Computed values

gaseous SiCl3(O2CH), name: trichloro(formato)silane / ωB97M-V//ωB97X-D3(BJ) (remark: not checked against measurements) / vertical IE: 11.42 eV / ionization energy (adiabatic): 10.58 eV / EA_ad: 0.74 eV / first VDE of the corresponding monoanion: 3.09 eV
gaseous MnMe, name: methylmanganese / r2SCAN-D4//ωB97X-D3(BJ) (remark: a ground state's spin is unsure) / vertical IE: 6.70 eV
gaseous IrH2Cl, name: chlorodihydridoiridium / B2GP-PLYP-D3(BJ)//ωB97X-D3(BJ) (remark: not checked against measurements) / vertical IE: 9.17 eV / ionization energy (adiabatic): 9.06 eV / EA_vert: 1.34 eV / EA_ad: 2.53 eV / first VDE of the corresponding monoanion: 2.97 eV
gaseous GaCl2(OSiMe3), name: dichloro(trimethylsiloxo)gallium / ωB97M-V//ωB97X-D3(BJ) (remark: not checked against measurements) / vertical IE: 10.34 eV / ionization energy (adiabatic): 9.31 eV / EA_vert: 0.13 eV / EA_ad: 1.67 eV / first VDE of the corresponding monoanion: 3.20 eV